Calculated properties

Zr3C2 (R-3m), neutral H interstitial, 35-atom cell, C-rich / HSE (remark: doubtful: it includes the strain energy of another functional's geometry) / defect formation energy -0.8 eV
tetragonal silver thallium iodide AgTlI$_{2}$ (#140), V$_\text{Tl}^{0}$, relative to the pure elements, supercell of 32 atoms / HSE (remark: doubtful: it includes the strain energy of another functional's geometry) / defect formation energy 2.0 eV
TaNbW2 (Fm-3m), neutral Ta vacancy, 32-atom cell, from the pure elements / GGA-PBEsol / defect formation energy 5.1 eV
tetragonal intermetallic Ti$_{2}$TaFe (#123), Ta$_\text{Fe}^{0}$, relative to the pure elements, supercell of 32 atoms / MACE-MPA-0 (machine-learned potential) / defect formation energy 1.8 eV
cubic calcium copper oxide CaCu$_{7}$O$_{12}$ (#204), V$_\text{Cu}^{0}$ (6-fold site), relative to the pure elements, supercell of 40 atoms / GGA-PBEsol / defect formation energy 4.1 eV
Ca3BPO3 (P63/mmc), neutral P interstitial, 48-atom cell, from the pure elements / GGA-PBEsol / defect formation energy 1.4 eV
orthorhombic intermetallic Ti$_{5}$Ru$_{6}$Zn (#71), Zn$_\text{Ti}^{0}$ (site 1 of 3), relative to the pure elements, supercell of 24 atoms / r²SCAN+SOC (remark: doubtful: it includes the strain energy of another functional's geometry) / defect formation energy 1.7 eV
rhombohedral intermetallic Mg$_{2}$NiCu$_{3}$ (#166), Ni$_\text{Cu}^{0}$, relative to the pure elements, supercell of 24 atoms / SevenNet-l3i5 (machine-learned potential) / defect formation energy -0.2 eV
hexagonal scandium rhodium boride ScRh$_{3}$B$_{4}$ (#176), V$_\text{Sc}^{0}$, relative to the pure elements, supercell of 32 atoms / PET-OMAD-S (machine-learned potential) / defect formation energy 4.2 eV
rhombohedral potassium indium hydride KInH (#166), V$_\text{In}^{0}$, relative to the pure elements, supercell of 24 atoms / r²SCAN / defect formation energy 1.9 eV
In2Ga5As6Sb (R3m), neutral Ga-on-In antisite (next to 4 As), 42-atom cell, from the pure elements / r²SCAN+D4 (remark: doubtful: it includes the strain energy of another functional's geometry) / defect formation energy -0.2 eV
trigonal tantalum tungsten molybdenum nitride TaWMo$_{3}$N$_{5}$ (#156), Ta$_\text{W}^{0}$, relative to the pure elements, supercell of 40 atoms / LDA (remark: doubtful: it includes the strain energy of another functional's geometry) / defect formation energy -2.2 eV
tetragonal intermetallic Zr$_{4}$IrPt (#124), V$_\text{Ir}^{0}$, relative to the pure elements, supercell of 24 atoms / vdW-DF-C09 (remark: doubtful: it includes the strain energy of another functional's geometry) / defect formation energy 3.7 eV
Pt3CuAl2 (P4/mmm), neutral Cu-on-Al antisite, 24-atom cell, from the pure elements / r²SCAN+SOC / defect formation energy 1.1 eV
orthorhombic dicesium sulfide (#62), V$_\text{Cs}^{0}$ (4-fold site), Cs-rich case, periodic cell with 48 atoms / HSE (remark: doubtful: it includes the strain energy of another functional's geometry) / defect formation energy 2.7 eV
CsBiNb2O7 (Pmc2_1, #26), neutral oxygen interstitial, 44 atoms per supercell, pure elements as reference / GGA-PBEsol / defect formation energy 0.5 eV